Relaxed structures from a DFT study of these cases:
- a Ga vacancy with added 3 H near the interface of amorphous Al2O3 on β-Ga2O3(-201)
- a Ga vacancy near the interface of amorphous Al2O3 on β-Ga2O3(-201)

They can include metastable forms and reference structures, such as a clean host or a free molecule. Learned potentials proposed many of the starting structures, and made any amorphous part.

A periodic cell (Al48Ga59O162, charge -1), relaxed in r2SCAN:
269
Lattice="10.5862 0 0 0.3246 10.5813 0 0 0 25.3893" pbc="T T T"
Al 0.465 9.927 0.029
Ga 5.97 8.672 0.12
Ga 3.68 6.646 0.215
Ga 9.884 2.243 0.346
Ga 7.834 0.132 0.415
Ga 1.695 4.226 0.45
O 3.386 4.842 0.819
O 5.452 6.924 0.77
O 7.612 9.061 1.025
O 0.991 2.657 1.08
O 0.406 5.504 1.067
O 4.77 9.941 1.096
O 9.598 0.457 1.177
O 3.89 1.901 1.232
O 6.21 4.005 1.154
O 8.394 6.112 1.153
O 6.659 1.421 1.26
O 2.608 7.681 1.276
O 10.492 8.476 1.302
O 1.852 10.417 1.308
O 8.809 3.371 1.395
Ga 6.464 5.856 2.001
Ga 4.348 3.741 2.082
Ga 2.082 1.587 2.224
Ga 8.702 8.003 2.174
Ga 3.215 9.26 2.161
Ga 1.041 7.173 2.253
Ga 5.08 0.775 2.414
Ga 7.279 2.873 2.486
Ga 9.384 4.928 2.483
Ga 10.847 10.096 2.632
O 4.949 5.287 3.115
O 7.134 7.328 3.123
O 2.772 3.188 3.158
O 3.322 0.369 3.276
O 5.51 2.505 3.33
O 7.667 4.608 3.35
O 9.899 6.694 3.256
O 2.084 5.998 3.397
O 4.303 8.165 3.383
O 1.489 8.816 3.404
O 9.261 9.424 3.441
O 0.643 1.059 3.489
O 10.536 3.894 3.543
O 6.476 10.235 3.489
O 8.345 1.735 3.589
Ga 3.79 6.476 3.931
Ga 6.009 8.506 3.974
Ga 1.667 4.335 4.07
Ga 7.81 0.075 4.166
Ga 10.02 2.242 4.163
Ga 3.183 0.505 5.128
Ga 9.761 6.846 5.147
Ga 5.372 2.615 5.197
Ga 7.553 4.727 5.206
Ga 1.355 8.946 5.26
O 4.891 0.92 5.689
O 7.075 3.034 5.737
O 9.264 5.156 5.678
O 0.873 7.244 5.699
O 3.066 9.404 5.692
O 3.679 6.572 5.824
O 5.91 8.647 5.834
O 1.496 4.446 5.917
O 10.746 10.154 5.949
O 7.693 0.236 6
O 2.071 1.666 6.007
O 9.872 2.364 6.003
O 4.214 3.785 5.962
O 6.407 5.907 5.956
O 8.622 8.028 5.953
Ga 4.11 8.273 6.822
Ga 6.303 10.433 6.915
Ga 0.47 1.097 7.012
Ga 8.082 2.001 7.047
Ga 2.65 3.238 7.011
Ga 10.267 4.102 6.981
Ga 4.841 5.334 6.954
Ga 1.877 6.215 6.969
Ga 7.074 7.449 6.962
Ga 9.254 9.538 7.047
O 4.771 9.79 7.823
O 0.292 5.636 7.899
O 5.282 7.106 7.923
O 2.558 7.768 7.929
O 9.306 0.765 8.023
O 6.503 1.417 8.004
O 0.912 2.887 8.017
O 8.693 3.561 7.995
O 3.102 5.008 7.96
O 7.471 9.219 8.004
O 1.815 10.538 8.147
O 5.855 4.281 8.236
O 8.088 6.399 8.218
O 10.308 8.454 8.216
O 3.679 2.113 8.267
Ga 3.222 0.366 8.446
Ga 5.365 2.605 8.832
Ga 7.546 4.751 8.809
Ga 9.807 6.794 8.842
Ga 1.404 8.847 8.922
Ga 5.108 7.41 9.749
Ga 2.883 5.3 9.846
Ga 9.24 0.925 9.903
Ga 0.816 3.086 9.906
Ga 7.315 9.45 9.891
O 3.562 10.289 10.228
O 1.524 6.36 10.292
O 0.37 1.367 10.41
O 2.552 3.534 10.373
O 4.574 5.797 10.431
O 6.756 7.781 10.426
O 3.939 8.832 10.47
O 8.991 9.867 10.46
O 8.063 2.168 10.628
O 10.203 4.269 10.629
O 5.847 0.085 10.703
O 5.249 2.844 10.684
O 7.408 4.931 10.662
O 9.538 7.006 10.661
O 1.056 9.231 10.651
Ga 1.273 0.162 11.688
Ga 6.517 1.631 11.663
Ga 8.682 3.739 11.675
Ga 5.692 4.68 11.688
Ga 0.324 5.909 11.659
Ga 7.876 6.695 11.707
Ga 10.111 8.726 11.697
Ga 3.547 2.696 11.788
Ga 4.689 10.105 11.888
O 1.988 1.9 12.464
O 8.474 8.238 12.643
O 4.693 1.305 12.737
O 6.91 3.34 12.734
O 4.162 4.156 12.723
O 6.34 6.14 12.72
O 2.979 9.951 12.715
O 9.729 2.623 12.835
O 1.343 4.745 12.803
O 9.058 5.406 12.772
O 0.435 7.468 12.848
O 10.673 10.295 12.751
O 7.497 0.534 12.895
O 5.707 8.95 12.9
O 3.462 7.003 12.967
Ga 0.848 3.071 13.344
Ga 9.21 0.966 13.377
Ga 7.393 9.412 13.446
Ga 2.939 5.387 13.476
Ga 5.121 7.302 13.492
Al 2.794 9.755 14.429
Al 6.874 3.418 14.528
Al 4.656 1.25 14.56
Al 9.137 5.52 14.575
Al 0.526 7.657 14.587
O 6.284 1.802 15.028
O 4.463 10.184 14.977
O 8.531 3.9 15.086
O 1.303 0.269 15.175
O 9.084 1.03 15.218
O 0.737 2.935 15.181
O 5.662 4.565 15.222
O 10.765 5.982 15.151
O 2.133 8.271 15.155
O 2.854 5.09 15.281
O 8.025 6.704 15.333
O 7.277 9.537 15.286
O 3.508 2.353 15.36
O 5.355 7.411 15.351
O 9.98 8.786 15.433
Al 6.441 6.097 15.92
Al 1.843 1.754 16.016
Al 7.312 0.71 16.133
Al 4.048 3.948 16.086
Al 9.636 2.758 16.198
Al 5.573 9.082 16.18
Al 10.515 10.384 16.173
Al 1.35 5.192 16.445
Al 8.467 8.323 16.439
Al 2.334 8.341 16.945
O 5.648 0.159 17.09
O 0.123 1.414 17.131
O 7.974 2.285 17.09
O 10.482 4.183 17.186
O 3.943 9.072 17.276
O 8.726 10.241 17.263
O 2.638 4.195 17.441
O 6.923 5.276 17.406
O 1.514 6.813 17.363
O 6.766 8.119 17.361
O 1.042 9.483 17.472
O 2.612 1.074 17.559
O 5.089 3.535 17.666
O 9.316 7.213 17.723
Al 4.089 0.163 17.922
Al 6.967 3.431 18.091
Al 1.087 0.456 18.288
Al 8.208 5.967 18.364
Al 3.806 4.125 18.721
Al 0.334 7.441 18.692
Al 7.793 0.564 18.822
Al 10.216 4.117 18.913
O 8.464 4.281 18.995
Al 6.632 8.294 19.123
O 6.621 1.938 19.182
O 10.715 5.755 19.56
O 4.362 0.455 19.678
O 4.174 5.566 19.671
O 7.481 6.824 19.73
O 2.103 7.917 19.654
O 4.926 8.348 19.723
O 7.541 9.657 19.727
O 9.139 0.705 19.904
O 0.459 2.888 19.869
O 10.301 8.598 19.933
O 1.167 0.191 19.961
O 3.49 2.952 20.009
Al 3.611 7.183 20.116
Al 5.211 2.075 20.284
Al 1.939 3.075 20.822
Al 4.411 9.72 20.8
Al 10.527 1.287 20.904
Al 1.233 9.119 20.852
Al 9.056 9.618 20.867
O 5.816 3.726 20.986
Al 5.03 5.303 21.345
Al 0.332 5.825 21.305
Al 7.99 6.501 21.395
O 1.668 4.662 21.679
O 9.244 5.243 21.842
O 4.09 6.867 21.807
O 2.915 9.439 21.778
O 8.646 8.037 21.931
O 10.605 10.249 21.928
O 5.397 1.48 21.983
O 1.578 1.831 21.961
O 0.902 7.323 22.013
O 6.412 6.24 22.08
O 5.544 9.321 22.09
O 9.501 2.214 22.244
O 8.147 10.557 22.325
Al 6.163 0.072 22.747
Al 5.614 3.14 22.77
O 4.296 4.416 22.783
Al 5.485 7.644 22.826
Al 8.898 3.74 22.896
Al 9.266 0.646 23.217
Al 2.651 4.756 23.178
O 7.204 3.703 23.5
Al 3.107 9.409 23.563
Al 1.742 1.716 23.682
Al 0.981 7.365 23.742
Al 8.63 8.282 23.68
O 6.92 7.957 23.993
O 3.061 0.53 24.107
O 2.067 3.402 24.158
O 2.2 6.13 24.221
O 9.868 7.032 24.247
O 4.272 8.159 24.191
O 1.53 8.947 24.266
O 0.243 1.021 24.361
O 5.284 2.415 24.413
O 9.767 4.137 24.405
O 9.419 9.719 24.403
O 6.208 10.494 24.502
O 8.266 1.658 24.677
Al 4.5 0.967 25.144
Al 6.836 2.873 25.152
Al 9.593 5.642 25.297

A periodic cell (Al48Ga59O162, charge -1), relaxed in r2SCAN:
269
Lattice="10.5862 0 0 0.3246 10.5813 0 0 0 25.3893" pbc="T T T"
Al 0.466 9.934 0.027
Ga 5.972 8.68 0.121
Ga 3.683 6.656 0.212
Ga 9.89 2.246 0.345
Ga 7.835 0.139 0.41
Ga 1.697 4.231 0.449
O 3.388 4.851 0.814
O 5.455 6.933 0.771
O 7.614 9.068 1.025
O 0.995 2.662 1.083
O 0.404 5.509 1.067
O 4.77 9.949 1.095
O 9.599 0.461 1.175
O 3.889 1.907 1.236
O 6.22 4.018 1.151
O 8.395 6.124 1.152
O 6.665 1.428 1.254
O 2.612 7.691 1.274
O 10.496 8.482 1.297
O 1.855 10.423 1.311
O 8.823 3.38 1.395
Ga 6.465 5.872 2.006
Ga 4.35 3.755 2.08
Ga 2.088 1.595 2.235
Ga 1.045 7.183 2.244
Ga 8.702 8.009 2.17
Ga 3.219 9.269 2.164
Ga 5.079 0.779 2.413
Ga 7.29 2.885 2.473
Ga 9.395 4.936 2.474
Ga 10.856 10.101 2.628
O 4.949 5.302 3.113
O 7.133 7.342 3.132
O 2.771 3.207 3.154
O 3.328 0.373 3.292
O 5.524 2.516 3.306
O 9.9 6.702 3.251
O 7.684 4.618 3.354
O 2.082 6.013 3.396
O 4.306 8.171 3.38
O 1.494 8.818 3.405
O 9.273 9.425 3.438
O 0.639 1.067 3.48
O 6.478 10.236 3.482
O 8.346 1.75 3.589
O 10.536 3.91 3.557
Ga 3.786 6.49 3.937
Ga 6.002 8.515 3.994
Ga 7.815 0.08 4.14
Ga 1.668 4.354 4.07
Ga 10.027 2.25 4.161
Ga 9.753 6.871 5.131
Ga 3.215 0.484 5.162
Ga 5.406 2.628 5.16
Ga 7.592 4.741 5.207
Ga 1.378 8.934 5.26
O 4.926 0.943 5.663
O 7.092 3.059 5.745
O 9.293 5.183 5.718
O 0.859 7.243 5.71
O 3.084 9.383 5.704
O 3.659 6.582 5.83
O 2.071 1.685 5.944
O 4.235 3.816 5.864
O 1.502 4.476 5.931
O 6.429 5.934 5.918
O 8.608 8.038 5.942
O 5.88 8.679 5.858
O 7.718 0.232 5.971
O 9.891 2.379 6.002
O 10.798 10.159 5.97
Ga 2.7 3.208 6.912
Ga 4.858 5.372 6.851
Ga 6.287 10.435 6.897
Ga 0.53 1.097 7.026
Ga 8.154 2 6.99
Ga 10.291 4.132 7.014
Ga 1.881 6.22 6.975
Ga 7.043 7.476 6.967
Ga 4.085 8.342 6.954
Ga 9.253 9.561 7.013
O 4.722 9.941 7.846
O 3.164 4.946 7.905
O 5.255 7.088 7.931
O 2.504 7.749 7.936
O 9.34 0.766 8.001
O 6.608 1.374 7.96
O 0.937 2.895 7.986
O 8.695 3.573 8.001
O 0.352 5.651 8.031
O 7.444 9.203 7.97
O 1.602 0.026 8.188
O 3.745 2.204 8.235
O 5.81 4.283 8.248
O 8.069 6.385 8.185
O 10.308 8.488 8.187
Ga 3.284 0.449 8.826
Ga 5.497 2.506 8.784
Ga 7.527 4.751 8.825
Ga 9.743 6.854 8.795
Ga 1.425 8.947 8.864
Ga 3.669 4.49 9.595
Ga 0.776 3.065 9.85
Ga 5.026 7.344 9.819
Ga 7.21 9.406 9.845
Ga 9.16 0.927 9.875
O 3.982 8.73 10.2
O 0.248 1.42 10.419
O 6.768 7.698 10.37
O 8.902 9.853 10.372
O 2.44 3.533 10.465
O 4.667 5.66 10.491
O 5.747 0.073 10.575
O 3.074 0.743 10.633
O 7.927 2.126 10.595
O 5.181 2.893 10.584
O 10.136 4.238 10.58
O 9.601 6.984 10.646
O 1.025 9.265 10.587
O 7.432 4.912 10.679
Ga 1.307 0.203 11.639
Ga 8.564 3.634 11.636
Ga 10.022 8.828 11.585
Ga 4.457 9.876 11.581
Ga 6.369 1.537 11.665
Ga 7.828 6.701 11.663
Ga 3.445 2.389 11.764
Ga 5.648 4.612 11.841
Ga 10.657 5.62 11.756
O 1.28 6.96 12.133
O 8.435 8.245 12.591
O 10.598 10.365 12.628
O 4.727 1.272 12.745
O 1.899 1.787 12.659
O 6.868 3.319 12.744
O 4.068 3.969 12.682
O 2.903 9.791 12.686
O 1.249 4.565 12.825
O 9.063 5.428 12.797
O 6.38 6.099 12.768
O 5.619 8.925 12.795
O 7.429 0.494 12.854
O 9.607 2.627 12.853
O 3.557 6.818 12.976
O 0.4 7.799 12.952
Ga 9.126 0.939 13.362
Ga 0.748 2.946 13.416
Ga 2.875 5.246 13.403
Ga 7.284 9.385 13.392
Ga 5.143 7.285 13.507
Al 2.789 9.723 14.403
Al 4.649 1.219 14.529
Al 6.855 3.395 14.548
Al 9.112 5.513 14.613
Al 0.555 7.665 14.738
O 6.274 1.783 15.035
O 4.445 10.161 14.98
O 8.506 3.894 15.105
O 10.759 5.974 15.126
O 1.276 0.214 15.185
O 9.05 1.001 15.21
O 0.683 2.876 15.244
O 5.638 4.548 15.22
O 2.798 5.014 15.243
O 2.176 8.241 15.197
O 7.245 9.516 15.255
O 3.498 2.306 15.375
O 8.007 6.696 15.351
O 5.349 7.406 15.366
O 9.964 8.774 15.465
Al 6.417 6.079 15.924
Al 1.841 1.699 16.006
Al 7.289 0.685 16.124
Al 4.017 3.919 16.072
Al 9.619 2.733 16.229
Al 5.554 9.078 16.18
Al 10.492 10.376 16.185
Al 1.353 5.162 16.444
Al 8.432 8.323 16.448
Al 2.353 8.331 16.987
O 5.643 0.152 17.092
O 7.965 2.263 17.106
O 0.078 1.368 17.158
O 10.471 4.183 17.194
O 1.49 6.803 17.344
O 3.951 9.068 17.305
O 8.699 10.218 17.257
O 6.903 5.266 17.411
O 6.754 8.121 17.37
O 2.643 4.208 17.45
O 1.028 9.448 17.494
O 2.587 1.051 17.566
O 5.082 3.515 17.665
O 9.298 7.207 17.722
Al 4.084 0.167 17.924
Al 6.954 3.42 18.096
Al 1.066 0.428 18.299
Al 8.189 5.963 18.366
Al 3.814 4.129 18.722
Al 0.317 7.448 18.679
Al 7.785 0.567 18.816
Al 10.207 4.123 18.921
O 8.453 4.279 18.997
Al 6.625 8.299 19.13
O 6.614 1.935 19.193
O 10.707 5.762 19.559
O 2.106 7.915 19.64
O 4.355 0.459 19.682
O 4.181 5.57 19.673
O 7.471 6.824 19.734
O 4.925 8.348 19.737
O 7.536 9.661 19.73
O 9.137 0.702 19.898
O 0.452 2.891 19.872
O 10.296 8.596 19.935
O 1.164 0.184 19.972
O 3.486 2.958 20.012
Al 3.61 7.184 20.122
Al 5.203 2.076 20.288
Al 1.934 3.081 20.82
Al 4.405 9.724 20.803
Al 10.523 1.287 20.902
Al 1.228 9.112 20.855
Al 9.051 9.622 20.866
O 5.813 3.728 20.988
Al 5.029 5.305 21.348
Al 0.329 5.834 21.302
Al 7.986 6.505 21.396
O 1.664 4.67 21.678
O 9.242 5.249 21.841
O 4.085 6.866 21.813
O 2.91 9.435 21.779
O 8.642 8.041 21.931
O 10.598 10.251 21.929
O 5.389 1.483 21.988
O 1.576 1.836 21.96
O 0.903 7.333 22.009
O 6.409 6.244 22.085
O 5.535 9.326 22.097
O 9.498 2.217 22.241
O 8.142 10.561 22.327
Al 6.159 0.077 22.748
Al 5.61 3.143 22.771
O 4.293 4.419 22.784
Al 5.482 7.647 22.828
Al 8.896 3.744 22.894
Al 9.263 0.651 23.215
Al 2.648 4.762 23.175
O 7.201 3.706 23.497
Al 3.107 9.412 23.563
Al 1.743 1.721 23.68
Al 0.981 7.372 23.739
Al 8.627 8.29 23.677
O 6.918 7.964 23.993
O 3.061 0.534 24.106
O 2.065 3.407 24.156
O 2.195 6.135 24.22
O 9.868 7.04 24.243
O 4.27 8.161 24.194
O 1.529 8.953 24.265
O 0.244 1.026 24.36
O 5.28 2.421 24.415
O 9.765 4.145 24.402
O 9.417 9.726 24.403
O 6.209 10.501 24.504
O 8.27 1.667 24.674
Al 4.498 0.972 25.145
Al 6.835 2.878 25.147
Al 9.592 5.65 25.292

A periodic cell (Al48Ga59O162, charge -1), relaxed in r2SCAN:
269
Lattice="10.5862 0 0 0.3246 10.5813 0 0 0 25.3893" pbc="T T T"
Al 0.464 9.928 0.036
Ga 5.972 8.676 0.129
Ga 3.681 6.654 0.226
Ga 7.833 0.138 0.424
Ga 9.883 2.244 0.354
Ga 1.695 4.226 0.459
O 3.387 4.848 0.813
O 5.455 6.932 0.776
O 7.616 9.063 1.025
O 0.993 2.655 1.08
O 0.404 5.506 1.07
O 4.77 9.949 1.103
O 9.598 0.459 1.177
O 3.89 1.904 1.242
O 6.212 4.012 1.159
O 8.394 6.124 1.162
O 6.66 1.429 1.261
O 2.611 7.692 1.282
O 10.496 8.485 1.308
O 1.854 10.422 1.315
O 8.812 3.381 1.397
Ga 6.466 5.874 2.021
Ga 4.352 3.753 2.088
Ga 2.086 1.592 2.24
Ga 8.699 8.017 2.191
Ga 3.219 9.269 2.181
Ga 1.047 7.184 2.263
Ga 5.076 0.784 2.433
Ga 7.282 2.886 2.492
Ga 9.389 4.938 2.488
Ga 10.852 10.104 2.64
O 4.947 5.302 3.116
O 7.129 7.352 3.145
O 2.769 3.206 3.15
O 3.326 0.379 3.302
O 5.516 2.518 3.333
O 9.902 6.707 3.261
O 7.674 4.626 3.356
O 2.09 6.011 3.407
O 4.309 8.172 3.397
O 1.498 8.825 3.415
O 9.265 9.439 3.449
O 0.637 1.071 3.485
O 6.48 10.239 3.495
O 8.347 1.746 3.591
O 10.537 3.905 3.553
Ga 3.796 6.486 3.959
Ga 6.001 8.524 4.021
Ga 1.67 4.347 4.076
Ga 7.809 0.089 4.177
Ga 10.023 2.251 4.173
Ga 9.763 6.872 5.149
Ga 3.208 0.517 5.174
Ga 5.393 2.644 5.204
Ga 7.569 4.758 5.216
Ga 1.392 8.948 5.275
O 4.926 0.943 5.689
O 7.099 3.062 5.737
O 9.285 5.181 5.699
O 0.875 7.254 5.708
O 3.096 9.412 5.718
O 3.682 6.596 5.844
O 4.231 3.839 5.92
O 1.503 4.467 5.926
O 6.421 5.96 5.927
O 5.89 8.703 5.888
O 7.711 0.249 6.009
O 2.068 1.706 5.969
O 9.886 2.373 6.011
O 8.625 8.055 5.954
O 10.799 10.165 5.981
Ga 4.861 5.38 6.941
Ga 4.116 8.345 6.937
Ga 0.529 1.107 7.034
Ga 8.123 2.016 7.035
Ga 2.691 3.248 6.989
Ga 10.296 4.117 6.988
Ga 1.909 6.222 6.955
Ga 7.069 7.481 6.974
Ga 9.268 9.568 7.036
Ga 6.29 10.481 6.973
O 5.296 7.115 7.949
O 2.544 7.769 7.917
O 4.731 9.912 7.923
O 9.335 0.765 8.027
O 6.554 1.449 8.001
O 0.929 2.891 8.008
O 8.732 3.571 8.009
O 3.121 5.015 7.963
O 0.335 5.65 7.952
O 7.476 9.225 8.005
O 1.577 0.01 8.212
O 3.746 2.173 8.18
O 5.905 4.317 8.191
O 8.114 6.41 8.197
O 10.33 8.491 8.219
Ga 3.255 0.49 8.778
Ga 5.408 2.65 8.796
Ga 7.581 4.765 8.811
Ga 9.808 6.836 8.821
Ga 1.452 8.897 8.884
Ga 2.939 5.209 9.849
Ga 5.135 7.302 9.83
Ga 9.212 0.904 9.899
Ga 0.791 3.071 9.884
Ga 7.332 9.371 9.884
O 4.068 8.677 10.299
O 0.311 1.386 10.439
O 2.507 3.497 10.388
O 4.632 5.64 10.426
O 1.598 6.306 10.363
O 6.847 7.677 10.41
O 9.019 9.816 10.449
O 5.859 0.023 10.622
O 3.136 0.726 10.607
O 8.043 2.122 10.644
O 5.302 2.811 10.645
O 10.195 4.257 10.638
O 1.131 9.225 10.637
O 7.443 4.896 10.665
O 9.597 6.99 10.659
Ga 1.367 0.23 11.634
Ga 4.571 9.966 11.595
Ga 6.47 1.549 11.654
Ga 3.528 2.426 11.655
Ga 8.661 3.682 11.671
Ga 5.678 4.558 11.693
Ga 0.292 5.853 11.678
Ga 7.885 6.64 11.704
Ga 10.144 8.73 11.682
O 1.966 1.855 12.626
O 8.483 8.205 12.645
O 4.756 1.237 12.721
O 6.916 3.313 12.74
O 4.118 3.979 12.661
O 6.314 6.082 12.706
O 2.97 9.827 12.68
O 10.712 10.289 12.7
O 1.294 4.718 12.842
O 9.06 5.388 12.783
O 0.439 7.447 12.841
O 5.649 8.925 12.818
O 7.504 0.479 12.868
O 9.695 2.606 12.867
O 3.452 6.864 12.926
Ga 9.215 0.915 13.352
Ga 0.813 3.041 13.383
Ga 2.968 5.212 13.441
Ga 5.111 7.278 13.446
Ga 7.33 9.376 13.394
Al 2.806 9.721 14.4
Al 4.669 1.212 14.503
Al 6.876 3.379 14.525
Al 9.132 5.48 14.589
Al 0.541 7.615 14.592
O 6.292 1.766 15.03
O 4.465 10.153 14.972
O 8.526 3.865 15.113
O 2.158 8.225 15.131
O 1.307 0.217 15.176
O 9.084 0.987 15.203
O 0.734 2.903 15.222
O 5.656 4.526 15.214
O 10.763 5.946 15.154
O 2.86 5.029 15.262
O 8.018 6.673 15.327
O 5.343 7.383 15.31
O 7.263 9.497 15.252
O 3.526 2.3 15.362
O 9.991 8.744 15.419
Al 6.427 6.069 15.903
Al 1.864 1.706 15.998
Al 7.317 0.659 16.1
Al 4.055 3.896 16.083
Al 9.644 2.715 16.216
Al 5.57 9.052 16.155
Al 10.511 10.345 16.163
Al 1.354 5.144 16.438
Al 8.463 8.292 16.418
Al 2.347 8.302 16.924
O 5.665 0.116 17.096
O 0.111 1.356 17.136
O 7.982 2.218 17.122
O 10.482 4.155 17.2
O 8.728 10.185 17.236
O 1.524 6.777 17.35
O 6.757 8.079 17.341
O 3.948 9.038 17.264
O 2.649 4.168 17.436
O 6.916 5.25 17.392
O 1.043 9.427 17.473
O 2.612 1.031 17.552
O 5.094 3.503 17.673
O 9.316 7.192 17.711
Al 4.098 0.132 17.913
Al 6.969 3.406 18.091
Al 1.091 0.41 18.278
Al 8.196 5.954 18.353
Al 3.81 4.111 18.721
Al 0.34 7.433 18.672
Al 7.785 0.556 18.777
Al 10.209 4.112 18.923
O 8.455 4.268 18.991
Al 6.625 8.284 19.105
O 6.617 1.922 19.194
O 10.708 5.754 19.56
O 4.357 0.442 19.672
O 4.172 5.557 19.666
O 7.475 6.816 19.721
O 2.089 7.901 19.656
O 4.92 8.34 19.715
O 7.538 9.649 19.703
O 9.129 0.696 19.888
O 0.45 2.884 19.88
O 10.287 8.598 19.923
O 1.15 0.176 19.956
O 3.481 2.943 20.012
Al 3.605 7.173 20.111
Al 5.2 2.064 20.288
Al 1.933 3.075 20.828
Al 4.408 9.711 20.799
Al 10.527 1.283 20.905
Al 1.225 9.107 20.863
Al 9.031 9.616 20.869
O 5.807 3.717 20.986
Al 5.025 5.297 21.345
Al 0.326 5.825 21.305
Al 7.982 6.498 21.389
O 1.663 4.665 21.682
O 9.237 5.242 21.837
O 4.085 6.863 21.802
O 2.909 9.435 21.777
O 8.637 8.037 21.927
O 10.591 10.245 21.919
O 5.381 1.472 21.987
O 1.572 1.825 21.963
O 0.886 7.334 22.008
O 6.406 6.237 22.077
O 5.542 9.314 22.086
O 9.49 2.21 22.235
O 8.136 10.561 22.316
Al 6.153 0.069 22.751
Al 5.605 3.134 22.776
O 4.289 4.412 22.781
Al 5.48 7.64 22.829
Al 8.889 3.738 22.898
Al 9.258 0.645 23.221
Al 2.646 4.758 23.184
O 7.195 3.698 23.499
Al 3.104 9.408 23.567
Al 1.74 1.716 23.687
Al 0.975 7.368 23.742
Al 8.625 8.279 23.683
O 6.915 7.956 23.993
O 3.058 0.528 24.111
O 2.061 3.403 24.159
O 2.193 6.136 24.216
O 9.863 7.031 24.245
O 4.267 8.156 24.19
O 1.524 8.95 24.264
O 0.238 1.02 24.358
O 5.278 2.41 24.418
O 9.759 4.142 24.402
O 9.414 9.719 24.398
O 6.202 10.49 24.505
O 8.265 1.659 24.675
Al 4.496 0.962 25.158
Al 6.828 2.872 25.16
Al 9.588 5.643 25.304
